Within HSE06, hexagonal lanthanum(III) oxide (P-3m1) (+4.5% shear strain between [1-100] and [0001]) is found to have a mean distance to the nearest neighbour of 2.423 Å, a shortest distance from O to its first shell of neighbours of 2.358 Å and a longest distance from O to its first shell of neighbours of 2.813 Å.
Ga2AlB2N5 (Imm2) (+5.4% shear strain between [010] and [001]) was studied in PBEsol, where its median energy of the optical transitions equals 8.832 eV, its energy relative to the unstrained cell equals 17.21 meV/atom and its shear stress equals 11.61 GPa.
C4H7I2NS2 (Cc) was studied in LDA (remark: doubtful), where its hole mass (harmonic mean over directions) equals 3.495 m_e.
Within r²SCAN, MnIn12 (Im-3) (at 2 GPa) is found to have a reflectance at 589 nm of 84.96 %, a refractive index at 589 nm of 1.604, an extinction coefficient at 589 nm of 5.992, a refractive index at 193 nm of 0.220 and an extinction coefficient at 193 nm of 1.920.
Y2Mn2Ga2Si (C2/m) was studied in r²SCAN, where its mean distance from the Si site to its 2 nearest neighbours equals 2.204 Å.
Within PET-OMat-S (machine-learned potential), Ti2Ag5 (I4/mmm) (remark: without LO-TO splitting) is found to have a highest zone-center phonon frequency of 284 cm-1.
SnHfS3Te (P3m1) was studied in rev-vdW-DF2, where its density of states within about 0.2 eV of the Fermi level equals 0.307 states/eV per atom.
Within MACE-MPA-0+D3(BJ) (machine-learned potential), Zn4ScGaO7 (P63/mmc) is found to have an elastic constant C44 of 42.25 GPa, a Poisson's ratio (Hill average) of 0.349, a longitudinal speed of sound in a polycrystal of 6.529 km/s, a transverse speed of sound in a polycrystal of 3.142 km/s and an elastic Debye temperature of 461.7 K.
Within r2SCAN+rVV10, MoPt3S8 (C2/m) is found to have a density of states within about 0.4 eV of the Fermi level of 0.284 states/eV per atom.
Within PBEsol, LiCdBN2 (I-4m2) is found to have a volume of 15 Å³/atom.
Within r²SCAN, Na2US3 (C2/m) is found to have a net magnetic moment of 0.3 μB/atom.
Within SCAN, V2Pt3 (Immm) (at 6 GPa) is found to have a density of states within about 0.2 eV of the Fermi level of 0.754 states/eV per atom.
Mn2B (I4/mcm) (+3% biaxial strain in the (001) plane, other dimensions held) was studied in vdW-DF2, where its density of states within about 0.2 eV of the Fermi level equals 1.066 states/eV per atom, its energy relative to the unstrained cell equals 31.34 meV/atom and its mean in-plane stress, positive in tension equals 17.16 GPa.
Rh4AgCu (Amm2) was studied in PBEsol, where its density of states within about 0.2 eV of the Fermi level equals 1.696 states/eV per atom, its shear modulus (Hill average) equals 71.07 GPa, its Young's modulus (Hill average) equals 193.2 GPa, its Poisson's ratio (Hill average) equals 0.359, its longitudinal speed of sound in a polycrystal equals 5.255 km/s and its transverse speed of sound in a polycrystal equals 2.461 km/s.
Sr3RuFe2Se9 (P-3m1) was studied in SCAN+rVV10 (remark: doubtful: it includes the strain energy of another functional's geometry), where its formation energy equals -0.8 eV/atom.
Fe6GaSi (R-3m) was studied in PET-OMat-S (machine-learned potential), where its bulk modulus equals 164 GPa.